With HSE06 ΔSCF on r2SCAN+rVV10 geometries, we obtain for a Mo atom (in C8H18MoN2; bonded to 2 N, and to 2 O of the surface) of the adsorbed product of the step O-H* + O-Mo(NtBu)2(NMe2)* → (O)2Mo(NtBu)2* + HNMe2 (earlier: Mo(NtBu)2(NMe2)2 binds at O-H and loses NMe2 as HNMe2) on amorphous SiO2 with 4.1 OH per nm² (coverage 0.69 per nm²) (remark: not checked against measurements; one small patch, and a learned potential made the glass; the surface is metastable, as it has a lower form; the product may have lower forms; less sure for a transition metal in a compound) a core-level Mo 3d5/2 binding-energy shift (relative to Mo bonded to 4 N in gaseous Mo(NtBu)2(NMe2)2) of 1.65 eV.